DFT results

B1 N1 (F-43m), nitrogen-on-boron antisite defect (N_B), charge -1, spin 1/2, about Cs symmetry, nucleus: B with 4 N at 1.55 to 1.61 Å, 3.11 Å from the atom with the most spin, mean of 2 alike
functional: HSE06
remark: in a test radical the isotropic part was over 25% off the all-electron value
A(¹¹B) principal value (smallest in magnitude): 2.55 MHz
intermediate-magnitude principal value of the ¹¹B hyperfine tensor: 2.79 MHz
boron-11 HFC principal value (largest in magnitude): 6.72 MHz
core spin-polarisation contribution to the ¹¹B Fermi contact term: -0.29 MHz